With MACE-MPA-0 (machine-learned potential), we obtain for Ir2NiGe2Si (P3m1, no. 156) a formation energy from the elements of -0.15 eV atom⁻¹. With SevenNet-0 (machine-learned potential), we obtain for Pb2Si3C3Sn2 (R3m, no. 160) a formation energy from the elements of 0.32 eV atom⁻¹. With DFT-PBE, we obtain for Hf2Mn3Al (P6_3/mmc, no. 194) a magnetization M of 0.00 μ_B/atom. With LDA (VWN), we obtain for YGaN2 (P3m1, no. 156) (+1.2% biaxial strain in the (0001) plane) a theoretical minimum direct band gap of 0.837 eV.